Calculated properties

Task: estimate the GGA-PBEsol result for a (001) film of CaRhSn2 (about 15 Å thick).
Answer: work function 4.06 eV

Q: What does PET-OMat-S (machine-learned potential) give for the (100) surface of SrPd2Sb (space group Pnma) (7.8 Å film)?
A: The surface energy is 0.80 J/m².

Task: estimate the TM result for RuN₂ (100) (space group Pnnm) (thickness t = 4.1 Å).
Answer: density of states within about 0.2 eV of the Fermi level 0.643 states/eV per atom

Q: What does vdW-DF-cx give for YSc₂N₃ (001) (space group P4/nmm) (thickness t = 13.8 Å)?
A: The electron affinity is 2.83 eV.

Q: What does WC give for Au₄Ag₅ (110) (space group I4/mmm) (thickness t = 12.2 Å)?
A: The work function is 4.76 eV.

Task: estimate the vdW-DF3-opt2 result for the (110) surface of Ta3Mo (space group Fm-3m) (6.9 Å film) (remark: doubtful: it includes the strain energy of another functional's geometry).
Answer: surface energy 2.81 J/m²

Task: estimate the HSE result for La₄Pd₂Sn₅ (110) (space group C2/m) (thickness t = 12.9 Å).
Answer: density of states within about 0.2 eV of the Fermi level 0.475 states/eV per atom

Q: What does GGA-PBEsol give for ZrTiZnGa (space group I4̄m2)?
A: The lowest optical phonon at the zone centre (negative if imaginary) is 154.0 cm⁻¹.

Task: estimate the GGA-PBEsol result for KCaBiI₆ (112̄0) (space group P312) (thickness t = 11.8 Å).
Answer: ionization potential 6.22 eV

Q: What does PET-OMat-S (machine-learned potential) give for MoNiCu2 (space group P4mm)?
A: The shear modulus (Hill average) is 71.04 GPa, the Young's modulus (Hill average) is 187.9 GPa, the elastic constant C11 is 311.8 GPa, the elastic constant C12 is 88.90 GPa, the elastic constant C13 is 144.7 GPa and the elastic constant C33 is 216.0 GPa.

Task: estimate the HISS+SOC result for the (100) surface of LaRuCoB2 (space group I-4m2) (7.5 Å film).
Answer: density of states within about 0.2 eV of the Fermi level 0.344 states/eV per atom

Task: estimate the GGA-PBEsol result for Ti₂Ta₂C₃ (001) (space group C2/m) (thickness t = 15.5 Å).
Answer: density of states within about 0.2 eV of the Fermi level 0.490 states/eV per atom

Q: What does HSE give for Sn substituting for Al in Mg2AlBiO6 (space group R3) (1 in 4)?
A: The calculated widest gap near the Fermi level is 2.501 eV and the calculated gap between filled and empty levels is 0.000 eV.

Q: What does GGA-PBEsol give for TiNb7Al4C4 (space group P3m1)?
A: The density of states within about 0.4 eV of the Fermi level is 0.373 states/eV per atom, the shear modulus (Hill average) is 118.7 GPa, the Young's modulus (Hill average) is 291.3 GPa, the elastic constant C11 is 322.5 GPa, the elastic constant C12 is 95.03 GPa and the elastic constant C13 is 116.4 GPa.

Q: What does WC give for a neutral Ti-on-Hf antisite in Hf2Ti3Rh (space group R-3m) (24-atom cell)?
A: The density of states within about 0.4 eV of the Fermi level is 1.261 states/eV per atom.

Task: estimate the SOGGA result for Hf3GaO (space group Cmcm).
Answer: energy of formation -1.38 eV per atom

Q: What does HSE give for ScAgTe₂ (101) (space group P4̄2₁m) (thickness t = 15.1 Å)?
A: The surface energy is 0.45 J/m².

Task: estimate the LDA result for an Ag atom occupying a vanadium lattice site (Ag(V)) in ScVO₄ (space group C2/c) (on 1 of 4 sublattice sites) (remark: doubtful: it includes the strain energy of another functional's geometry).
Answer: substitution energy 11.38 eV

Task: estimate the r²SCAN result for an Ag atom occupying a Pb lattice site (AgPb) (site 2 of 3) in Pb₃CdSnTe₅ (space group Cm) (on 1 of 9 sublattice sites).
Answer: substitution energy 1.27 eV

Q: What does HSE give for an Al atom occupying a Co lattice site (AlCo) (site 2 of 2) in Co₂Si (space group Pnma) (on 1 of 16 sublattice sites) (remark: doubtful: the cells may differ in a second way, such as a distortion that only some of them made, so their differences needn't come from the stated change)?
A: The density of states within about 0.4 eV of the Fermi level is 0.175 states/eV per atom, the spin polarisation near the Fermi level is 36.83 %, the net spin moment of the cell is 16.08 μB and the largest spin moment on one atom is 1.970 μB.

Q: What does PBEsol+SOC give for U₂Pt₂In (100) (space group P4/mbm) (thickness t = 11.5 Å) (remark: not the ground state)?
A: The net moment is 0.74 μB per atom.

Task: estimate the GGA-PBEsol result for Ta₅Rh₄Pt (110) (space group P4/mmm) (thickness t = 6.0 Å).
Answer: work function 4.55 eV

Task: estimate the PET-OMat-S (machine-learned potential) result for Y₂Ag₂Sn (space group P4/mbm) (remark: without LO-TO splitting).
Answer: top optical phonon 185 cm⁻¹

Task: estimate the BLYP result for Fe₅Co₄Ni (space group P4/m) (remark: doubtful: it includes the strain energy of another functional's geometry).
Answer: energy of formation 0.00 eV per atom